Computed values

With HSE06 ΔSCF on r2SCAN+rVV10 geometries, we obtain for a C atom (in C9H17N2Zr; bonded to H, 2 C and Zr; one of 5 alike) of the adsorbed product of the step O-H* + ZrCp(NMe2)3 → O-Zr(C5H5)(NMe2)2* + HNMe2 on hydroxylated α-Al₂O₃(0001) termination with 15.3 μ-OH/nm² (coverage 0.73 × 10¹⁴ cm⁻²) (remark: not checked against measurements; the product may have lower forms) a core-level C 1s binding-energy shift (relative to C bonded to H, 2 C and Zr in gaseous ZrCp(NMe2)3) of -1.60 eV.